At the r2SCAN+rVV10 level, rhombohedral Bi$_{2}$Te$_{2}$S in R3m shows a B/G ratio of 1.80, a longitudinal sound velocity of 2.82 km/s, a transverse acoustic velocity of 1.59 km/s, a Debye velocity of 1.77 km/s, a Θ$_{D}$ of 167 K and a glass limit of κ$_{lat}$ of 0.33 W/(m K).
According to r²SCAN, KCu4AsS4 in P21 has a B/G ratio of 2.24, a longitudinal sound velocity of 4.18 km/s, a transverse acoustic velocity of 2.21 km/s, a Debye velocity of 2.47 km/s, a Θ$_{D}$ of 274 K and a glass limit of κ$_{lat}$ of 0.66 W/(m K).